{"compound": "clean (1̄11) facet of m-HfO₂", "system": "reaction Hf(dmae)* + Hdmae(g) → Hf(dmae)2* + H* (on O) (dmae = 2-dimethylaminoethoxide) at a top Hf atom (originally bonded to 6 O), surface unit cell of 1.31 nm²", "method": "RPBE//r²SCAN+rVV10", "remark": "not checked against measurements; a state may be metastable; crowded by its periodic images", "ΔE_rxn for the ligand-uptake step [eV]": -0.11}
{"compound": "amorphous ZrF4", "system": "reaction ZrBr* + F* + SiBr4(g) → ZrBr2* + SiFBr3(g) at a top Zr atom (originally bonded to 6 F), 1.39 nm² cell", "method": "ωB97M-V//r²SCAN+rVV10", "remark": "not checked against measurements; one site of one small amorphous model", "ΔE_rxn for the ligand-uptake step [eV]": 0.14}
{"compound": "α-AlF₃ (112̄0)", "system": "reaction AlI* + F* + HI(g) → AlI2* + HF(g) at a top Al atom (originally bonded to 5 F), surface unit cell of 1.39 nm²", "method": "HSE06-D3(BJ)//r²SCAN+rVV10", "remark": "not checked against measurements; a state may be metastable", "ΔE_rxn for the ligand-uptake step [eV]": 0.74}
{"compound": "fivefold site on the (100) surface of ScF₃", "system": "reaction Sc* + F* + H2O(g) → Sc(OH)* + HF(g) at a top Sc atom (originally bonded to 5 F), surface unit cell of 1.62 nm²", "method": "RPBE//r²SCAN+rVV10", "remark": "not checked against measurements; includes a rearrangement of the surface", "ΔE_rxn for the ligand-uptake step [eV]": 0.65}
{"compound": "(101̄0) facet of LaCl₃", "system": "reaction La(C2H5)2* + Cl* + C2H6(g) → La(C2H5)3* + HCl(g) at a top La atom (originally bonded to 8 Cl), surface unit cell of 1.96 nm²", "method": "ωB97M-V//r²SCAN+rVV10", "remark": "not checked against measurements", "ΔE_rxn for the ligand-uptake step [eV]": 3.42}
{"compound": "amorphous GaF3", "system": "reaction Ga(Me2amd)* + F* + H(Me2amd)(g) → Ga(Me2amd)2* + HF(g) (Me2amd = N,N'-dimethylacetamidinate) at a top Ga atom (originally bonded to 5 F), 1.39 nm² cell", "method": "r²SCAN+rVV10", "remark": "not checked against measurements; one site of one small amorphous model", "ΔE_rxn for the ligand-uptake step [eV]": -0.34}
{"compound": "(110)-oriented rutile TiO₂ with a bare surface", "system": "reaction Ti(OiPr)3* + iPrOH(g) → Ti(OiPr)4* + H* (on O) at a top Ti atom (originally bonded to 5 O), surface unit cell of 1.15 nm²", "method": "RPBE//r²SCAN+rVV10", "remark": "not checked against measurements; a state may be metastable; crowded by its periodic images; sensitive to the slab's thickness", "ΔE_rxn for the ligand-uptake step [eV]": 0.56}
{"compound": "surface-fluorinated rutile-type SnO₂(110) with an areal F density of 9.3 nm⁻²", "system": "reaction Sn(tfac)3* + F* + Htfac(g) → Sn(tfac)4* + HF(g) (tfac = trifluoroacetylacetonate) at a top Sn atom (originally bonded to 5 O and 1 F), surface unit cell of 1.29 nm²", "method": "HSE06-D3(BJ)//r²SCAN+rVV10", "remark": "not checked against measurements; a state may be metastable; crowded by its periodic images; sensitive to the slab's thickness; the last uptake includes an O atom's return to its site", "ΔE_rxn for the ligand-uptake step [eV]": 1.20}
{"compound": "CaO (100) surface, no adsorbates", "system": "reaction Ca(OCH3)* + CH3OH(g) → Ca(OCH3)2* + H* (on O) at a top Ca atom (originally bonded to 5 O), surface unit cell of 1.37 nm²", "method": "RPBE//r²SCAN+rVV10", "remark": "not checked against measurements", "ΔE_rxn for the ligand-uptake step [eV]": -0.55}
{"compound": "fluorinated α-Al2O3(0001), with 10.2 F per nm²", "system": "reaction Al* + F* + HNMe2(g) → Al(NMe2)* + HF(g) at a top Al atom (originally bonded to 3 F and 3 O), in a rebuilt form of the surface, 1.37 nm² cell", "method": "rev-vdW-DF2//r²SCAN+rVV10", "remark": "not checked against measurements; the surface has many rebuilt forms, and lower ones may exist", "ΔE_rxn for the ligand-uptake step [eV]": -0.05}
{"compound": "(1̄11) facet of HfF₄", "system": "reaction Hf(OCH3)2* + F* + CH3OH(g) → Hf(OCH3)3* + HF(g) at a top Hf atom (originally bonded to 6 F), surface unit cell of 1.78 nm²", "method": "r²SCAN+rVV10", "remark": "not checked against measurements; a state may be metastable", "ΔE_rxn for the ligand-uptake step [eV]": 0.29}
{"compound": "CoCl₂(101̄4) plus one CoCl₂ unit", "system": "reaction Co* + N2H4(g) → Co(N2H4)* at the added Co atom (originally bonded to 4 Cl), surface unit cell of 1.49 nm²", "method": "HSE06-D3(BJ)//r²SCAN+rVV10", "remark": "not checked against measurements", "ΔE_rxn for the ligand-uptake step [eV]": -2.03}